formula; symmetry; system; theory; remark; result; experiment
L12 ScAl₃; -; -; optB86b-vdW; -; volume 17.1 Å³ per atom; -
Cs₂AuTlI₆; P4/mmm; -; PET-OMat-S (machine-learned potential); without LO-TO splitting; maximum zone-center phonon frequency (no LO-TO splitting) 157 1/cm; -
InN; F-43m; -; GGA-PBE; -; E_form 0.11 eV/atom; InN (P63mc): formation enthalpy = -4.8 kcal/mol (298 K)
SnSiO4; P21/c; at 7.5 GPa; GGA-PBEsol; -; "longest Si bond length in the first coordination shell 1.852 Å; ΔV/V -3.151 %"; -
ordered In₀.₇₅Al₀.₂₅N; Pm; -1.5% axial strain in the [010] direction; r²SCAN; -; theoretical min. direct gap 0.599 eV; -
Fe5CoNi4; P2/m; +0.5% biaxial strain in the (001) plane; GGA-PBEsol; -; "longest Ni bond length in the first coordination shell 2.499 Å; strain perpendicular to the (001) plane -0.255 %"; -
KYOS; Pmm2; -; GW (G0W0@PBE); -; theoretical min. direct gap 3.232 eV; -
Ba₂AlTaO₆; P4/mmm; under biaxial strain of +2% in the (001) plane, other dimensions fixed; GGA-PBEsol; doubtful; conduction-band effective mass 0.43 m₀; -
wurtzite ZnS; P63mc; +2% biaxial strain in the (0001) plane, other dimensions held; r²SCAN; -; theoretical electronic band gap 2.64 eV; unstrained ZnS (2H, P63mc): band gap = 3.91 eV (2 K, gap at Gamma)
ordered WS₁.₅Se₀.₅; -; sheet; GGA-PBEsol; doubtful; E_vac − E_CBM 3.53 eV; -
WN; P6₃mc; -; rev-vdW-DF2; -; "density of states within about 0.2 eV of the Fermi energy 0.677 states/eV per atom; average Fermi velocity 4.014 10⁵ m/s; Voigt–Reuss–Hill shear modulus 74.92 GPa; Young's modulus (Voigt–Reuss–Hill average) 207.9 GPa; single-crystal elastic constant C11 367.4 GPa; single-crystal elastic constant C12 247.3 GPa"; WN (phase not stated): Young's modulus = 390 GPa (single crystal)
ordered In₀.₄Ga₀.₆As; R3m; -; PET-MAD-S 1.6 (machine-learned potential); -; E_form -0.39 eV/atom; -